1. tetragonal SnTi₃ (I4/mmm, No. 139), (100) surface plane, 6.0 Å film: HSE DOS near EF (about ±0.2 eV) 0.670 states/eV per atom
2. monoclinic AgIIn₂Te₃ (Cm, No. 8), (010) surface plane, 6.7 Å film: HSE calculated Eg 1.21 eV
3. orthorhombic ordered BaSe₀.₅Te₀.₅ (Pmmn, No. 59): r²SCAN E_f -2.24 eV atom⁻¹
4. CaLa2YIn8 (R3m): BLYP calculated Eg 0.00 eV
5. monoclinic As₂Ta (C2/m, No. 12), (010) surface plane, 10.1 Å film: PET-MAD-S 1.6 (machine-learned potential) surface energy per unit area 1.79 J/m2
6. cubic CsI₆NbRb (F4̄3m, No. 216): LDA average volume per atom 37.4 Å3/atom
7. orthorhombic Al₃MoTi₂ (Cmmm, No. 65): EAM (force field) arithmetic mean of the Voigt and Reuss shear moduli 19.92 GPa, VRH Young's modulus 54.08 GPa, Voigt-Reuss-Hill Poisson ratio ν_VRH 0.358, polycrystalline longitudinal sound velocity 4.562 km/s, transverse acoustic velocity vT in polycrystalline form 2.147 km/s, θD from elastic constants 277.3 K
8. rhombohedral Ag₂AlSc₄Zn (R3̄m, No. 166), neutral silver-site vacancy, 32-atom cell, from the pure elements: optPBE-vdW (remark: doubtful: it includes the strain energy of another functional's geometry) E_form 1.34 eV
9. tetragonal Mg₂PdSc₂ (I4/mmm, No. 139), (110) surface plane, 4.6 Å film: r²SCAN surface energy per unit area 1.07 J/m2
10. La2PbO5 (Pbam): r²SCAN arithmetic mean of the Voigt and Reuss shear moduli 61.79 GPa, VRH Young's modulus 162.3 GPa, Voigt-Reuss-Hill Poisson ratio ν_VRH 0.314, polycrystalline longitudinal sound velocity 5.246 km/s, transverse acoustic velocity vT in polycrystalline form 2.734 km/s, θD from elastic constants 376.2 K
11. hexagonal CuGe₂La₂Pd (P6̄m2, No. 187), neutral germanium-site vacancy (next to 3 Pd), 24-atom cell: rev-vdW-DF2 (remark: doubtful: the cell's symmetry or starting geometry may have kept it from a lower structure) DOS near EF (about ±0.4 eV) 0.575 states/eV per atom
12. chalcopyrite As₂SnZn, manganese substituting for zinc, 1 in 8: HSE ΔE_sub 0.03 eV
13. Nb2CoPtGe2 (Pmc21): r²SCAN average volume per atom 14.9 Å3/atom
14. orthorhombic Si₆Ta₅Ti₅ (Amm2, No. 38), neutral tantalum-site vacancy (next to 5 Si, 6 Ta and 4 Ti), 32-atom cell: HSE DOS near EF (about ±0.4 eV) 0.475 states/eV per atom
15. rhombohedral Lu₂O₆ScY (R3, No. 146), neutral lutetium-site vacancy (site 1 of 2), 30-atom cell, from the pure elements: MACE-MPA-0 (machine-learned potential) E_form 12.66 eV
16. rhombohedral Cl₆Cs₂TiTl (R3̄, No. 148), neutral chlorine-site vacancy, 30-atom cell: GGA-PBEsol net μ_spin per cell 4 μ_B, maximum local spin moment 1.092 μ_B
17. In3Ga2As5 (C2), (100) surface, 14.0 Å film: r²SCAN average nearest-neighbor distance 2.542 Å, film thickness t from the outermost nuclear positions 13.87 Å, closest atom–atom distance 2.455 Å
18. monoclinic MgN₃ScSn (Cc, No. 9): HSE calculated largest gap near EF 3.408 eV, calculated occupied-unoccupied gap 3.408 eV
19. tetragonal AuK₅O₂Pt (P4/mmm, No. 123), neutral interstitial hydrogen, 36-atom cell, from the pure elements: PET-OMat-S (machine-learned potential) E_form -0.10 eV
20. orthorhombic Ag₂BiSbSe₄ (Imma, No. 74), (110) surface plane, 5.7 Å film: HSE surface energy per unit area 0.10 J/m2
21. trigonal AuPt₂Sr₆ (P3̄1m, No. 162), (101̄0) surface plane, 12.9 Å film: HSE workfunction 2.69 eV
22. trigonal FeH₆MgRb₂ (P3̄m1, No. 164): LDA (remark: doubtful: it includes the strain energy of another functional's geometry) E_f -0.39 eV atom⁻¹
23. orthorhombic BrCs₂I₃Sn (Immm, No. 71): PET-OMat-S (machine-learned potential) E_f -1.32 eV atom⁻¹
24. rhombohedral Br₆Cs₂HgSn (R3̄, No. 148), (101̄0) surface plane, 9.2 Å film: HISS (remark: doubtful: it includes the strain energy of another functional's geometry) surface energy per unit area 0.02 J/m2